DFT results

## CuAg7(100) surface (space group Cmmm, #65), 15.5 Å thin film
PBEsol results
work function Φ: 4.35 eV

## SrPbZn2O2S2 (space group P3m1), sheet, 1 layer
rev-vdW-DF2 results
mean nearest-neighbour distance: 2.266 angstrom
z_max − z_min of the atomic positions: 8.009 angstrom
a-axis lattice constant: 4.066 angstrom

## Ge2SiC (space group Pm), neutral Ge vacancy (site 2 of 6), 24-atom cell, from the pure elements
HSE06 results
remark: doubtful: it includes the strain energy of another functional's geometry
defect formation energy: 0.92 eV

## In4Sn3O12 (space group P1), Ga substituting for In (site 3 of 4), 1 in 8
r2SCAN+D3(BJ) results
remark: doubtful: the cell isn't fully relaxed
substitution energy: -0.11 eV

## NbTiSi4(001) surface (space group C2/m, #12), 14.3 Å thin film
PBEsol results
surface energy γ: 1.74 J m-2

## Cu2Ir2SO5 (space group Cm, #8)
r2SCAN results
crystal density: 8.265 g/cm³
mean nearest-neighbour distance: 1.972 angstrom
a-axis lattice constant: 5.414 angstrom
b-axis length: 8.577 angstrom
unit-cell edge length c: 5.919 angstrom
conventional unit cell angle β: 114.3 deg

## SnGe2 (space group Pmm2, #25), neutral vacancy on the Ge sublattice (site 8 of 8), 24-atom supercell
LDA results
density of states N(E) averaged over approximately E_F ± 0.4 eV: 0.240 states/eV per atom

## Y6As2PTe3 (space group P-1, #2), neutral P antisite on the As site, 36-site supercell, all Δμ = 0 relative to the elemental phases
PBEsol results
defect formation energy: -0.27 eV